Computed values

| crystal | theory | d(Zr)_min at the bottom of the step [Å] | absolute Hirshfeld spin magnetic moment at the base of the step [μ_B] |
|---|---|---|---|
| a single Au adatom at an A step (with a square microfacet) of Zr(0001) | PBEsol | 2.77 | 0.00 |